Crystal & Symmetry & System & Functional & Remark & Result & measured \\
\hline
C3H3BrN2O3 & P21/m & +1% biaxial strain in the (100) plane & r2SCAN+D3(BJ) & doubtful & hole effective mass (harmonic mean over directions) 2.840 m₀ & - \\
WTiO4 & Pnna & - & DFT (PBEsol) & - & ΔE_f -2.35 eV per atom & - \\
Ti7AlN2 & Fm-3m, #225 & - & r2SCAN meta-GGA & - & Poisson's ratio (Voigt–Reuss–Hill average) 0.305; longitudinal acoustic velocity (polycrystalline average) 7.743 km/s; isotropic aggregate V_S 4.098 km/s; Debye temperature from elastic constants 563.6 K & - \\
EuPd5 & P6/mmm, #191 & - & DFT (PBEsol) & - & magnetization M 1.08 μ_B/atom & - \\
La2OsRhSi4 & Amm2, #38 & +2% axial strain in the [100] direction & DFT (PBEsol) & - & N(E) within ~0.2 eV of E_F 0.463 states/eV per atom; E_strained − E_unstrained 3.973 meV/atom; σ (uniaxial, tension positive) 3.252 GPa & - \\
TiAg2Al & P4/mmm, #123 & - & DFT-LDA & - & N(E) within ~0.2 eV of E_F 0.952 states/eV per atom; Fermi-surface average of v_F 3.839 10⁵ m/s; highest spin magnetic moment among all atomic sites 0.000 Bohr magnetons & - \\
NbO2 (niobium(IV) oxide) & C2/m, #12 & - & DFT (PBEsol) & - & K_0 178 GPa & NbO2 (tetragonal, I41/a): bulk modulus 235.42 GPa (296 K, adiabatic, Hill average from single-crystal constants, ultrasonic pulse) \\
IrAl8 & I4/mmm, #139 & biaxially strained by -2.25% in the (110) plane & r2SCAN meta-GGA & - & out-of-plane strain normal to (110) 1.591 % & - \\
ScTa2Sn4 & I4/mmm, #139 & - & PET-MAD-S 1.6 (machine-learned potential) & - & cell volume per atom 21.6 Å³ per atom & - \\
TaVO5 & Pmc21, #26 & (001) in-plane biaxial strain of +4.5%, no out-of-plane cell relaxation & LAK & - & calculated VBM–CBM gap 1.78 eV & - \\
Pd5AuSb & P4/mmm, #123 & - & HSE06 hybrid DFT & - & calculated VBM–CBM gap 0.00 eV & - \\
GaAl2P3 & P3m1, #156 & - & r2SCAN meta-GGA & - & K_0 90 GPa & - \\
LaLuAl2O6 & P4/mmm, #123 & under 6 GPa & DFT (PBEsol) & - & cell volume per atom 10.0 Å³ per atom & - \\
Li2ZnSiS2Te2 & C2, #5 & - & DFT (PBEsol) & - & ΔE_f -0.72 eV per atom & - \\
MoCr3Al2C2 & P3m1, #156 & - & r2SCAN meta-GGA & - & cell volume per atom 11.5 Å³ per atom & - \\
CsPuCO5 & P63/mmc & - & LDA+U & - & cell volume per atom 15.5 Å³ per atom & - \\
Au2GaGe2 & Cmc21, #36 & in the Au2GaSn2 lattice & DFT (PBEsol) & - & K_0 31 GPa & - \\
Sc4TiCd5 & P4/mmm & +1% biaxial strain in the (110) plane & HISS & - & magnetization M 0.13 μ_B/atom & - \\
Hf3FeRh2 & P4/mmm, #123 & - & MGGAC & - & N(E) within ~0.2 eV of E_F 0.701 states/eV per atom; spin polarization near the Fermi level 3.66 %; highest spin magnetic moment among all atomic sites 1.266 Bohr magnetons & - \\
InAl3N2P2 & P3m1 & - & r2SCAN meta-GGA & - & density 3.593 g/cm3; nearest-neighbor distance averaged over all atoms 2.128 Å; cell length a 3.590 Å; lattice constant c 11.83 Å; average of the 4 shortest interatomic distances from the In site 2.185 Å & - \\
FeCo5Ga4 & P4/mmm & +1.6% biaxial strain in the (100) plane & mTASK & - & N(E) within ~0.2 eV of E_F 0.329 states/eV per atom; spin polarization near the Fermi level 31.72 %; highest spin magnetic moment among all atomic sites 3.101 Bohr magnetons & - \\
Cd2ZnWO6 & P21/c, #14 & under +1.5% shear between [001] and [010] & DFT (PBEsol) & doubtful & conduction-band effective mass 0.69 m₀ & - \\
PtMoO4 & Pnc2 & - & PET-MAD-S 1.6 (machine-learned potential) & - & energy relative to the P2/c ordering 4.460 meV/atom & - \\
alpha-carbon monoxide & - & - & rev-vdW-DF2 & - & cell volume per atom 21.1 Å³ per atom & - \\